First-principles data

Task: estimate the DFT-r2SCAN result for P substituting for C (site 1 of 3) in TiTa3C3 (R3m) (16.7% P).
Answer: density of states N(E) averaged over approximately EF ± 0.4 eV 0.355 states/eV per atom

Task: estimate the MACE-MPA-0 (machine-learned potential) result for the (100) NiTiSi2 surface (Pmn21) (slab thickness = 3.8 Å).
Answer: surface energy per unit area 1.52 J/m²